Q: What does PBEsol give for a neutral S vacancy (next to 1 Hg and 3 Mg) in MgHgS2 (R3m) (28-atom cell)?
A: The mean outward shift of the defect site's first shell of neighbours is -0.202 Å and the largest shift of a host atom is 1.236 Å.

Task: estimate the r²SCAN result for the (1 1 0) CsCl-type AgY surface (7.6 Å film).
Answer: mean distance to the nearest neighbour 3.058 Å, distance between the film's outermost nuclei 5.089 Å and shortest distance between two atoms 2.991 Å

Q: What does rVV10 give for SnGeSeTe (Pm, monoclinic)?
A: The shear modulus (Hill average) is 12.65 GPa, the Young's modulus (Hill average) is 32.62 GPa and the Poisson's ratio (Hill average) is 0.290.

Q: What does PBE give for germanium-I?
A: The density of states within about 0.4 eV of the Fermi level is 0.034 states/eV per atom.

Q: What does PBE give for the (1 0 0) Si3CGe2 surface (Imm2, orthorhombic) (5.4 Å film)?
A: The density of states within about 0.2 eV of the Fermi level is 0.387 states/eV per atom.

Task: estimate the r²SCAN result for the (1 1 1) diamond cubic elemental silicon surface (Fd-3m, cubic) (15.7 Å film, hydrogen-capped).
Answer: electron affinity 3.77 eV

Task: estimate the r2SCAN+rVV10 result for Sn2PtS3Se3 (Cm, monoclinic).
Answer: volume 23.2 Å³ per atom

Q: What does optB86b-vdW give for SnPbGe2S4 (Pm, monoclinic)?
A: The theoretical band gap is 1.09 eV.

Q: What does PBEsol give for Hf4TiN5 (I4/mmm, tetragonal) (remark: without LO-TO splitting)?
A: The top optical phonon is 643 cm⁻¹.

Q: What does PBE give for BaSrHf2O6 (Cmmm, orthorhombic)?
A: The mean distance from Ba to its 8 nearest neighbours is 2.869 Å.

Task: estimate the optB88-vdW result for a slab model of the (101) surface of BaCu2As2 (about 8 Å thick (on the ordered crystal's own axes), with P for the outermost As).
Answer: density of states within about 0.2 eV of the Fermi level 0.406 states/eV per atom

Task: estimate the AM05 result for Li2RhPtGa4 (R-3m, rhombohedral) (remark: doubtful: it includes the strain energy of another functional's geometry).
Answer: energy of formation -0.58 eV per atom